{"compound": "orthorhombic titanium palladium aluminum antimonide Ti₂Pd₂AlSb", "space_group": "Ama2", "system": "at p = 2.5 GPa", "method": "DFT-HSE06", "calculated smallest valence-to-conduction band gap at the same k-point [eV]": 0.983}
{"compound": "cubic TiZrLaKO₆", "space_group": "F4̄3m", "method": "r2SCAN+D3(BJ)-ATM", "calculated smallest valence-to-conduction band gap at the same k-point [eV]": 2.795}
{"compound": "RbY2TlSe4", "space_group": "P-6m2", "system": "+2% biaxial strain in the (11-20) plane, other dimensions held", "method": "DFT-HSE06", "calculated smallest valence-to-conduction band gap at the same k-point [eV]": 3.258, "hole effective mass mh* harmonically averaged over directions [m₀]": 0.681, "strain energy [meV per atom]": 6.495, "half-trace of the in-plane stress tensor (compression negative) [GPa]": 1.706}
{"compound": "monoclinic C₁₀H₁₀Cl₄N₂Pt", "space_group": "C2/m", "system": "at p = 1.5 GPa", "method": "DD-PBE0", "calculated smallest valence-to-conduction band gap at the same k-point [eV]": 2.972}